At the GGA-PBEsol level, ordered Cd0.125Hg0.375Mg0.5S0.25Se0.75 (Cm) (remark: doubtful: the gap is so narrow that the bands may be inverted) shows an orientationally averaged effective hole mass (harmonic average) of 0.148 mₑ.
According to HSE06 hybrid DFT, Na2ThSb2 (P-3m1) (remark: doubtful) has an orientationally averaged effective hole mass (harmonic average) of 0.320 mₑ.
According to HSE06 hybrid DFT, RbLiZnTe2 (I-4m2) (remark: doubtful) has an orientationally averaged effective hole mass (harmonic average) of 0.766 mₑ.
At the GGA-PBEsol level, GeSi13 (Cm) shows an orientationally averaged effective hole mass (harmonic average) of 0.210 mₑ.